Simulation summary

Task: estimate the optPBE-vdW result for the (100) face of Pd₂ZnIn₂ intermetallic (#127) (10.3-Å-thick slab) (remark: doubtful: it includes the strain energy of another functional's geometry).
Answer: specific surface energy 1.17 J m⁻²

Task: estimate the MACE-MPA-0 (machine-learned potential) result for cadmium(II) oxide(110) (#223) (8.8-Å-thick slab).
Answer: specific surface energy 0.45 J m⁻²
In experiments on CdO (Fm-3m), the mean surface energy is 0.5 J/m² (rough surface enthalpy from heat of dissolution of powder, heat of solution calorimetry).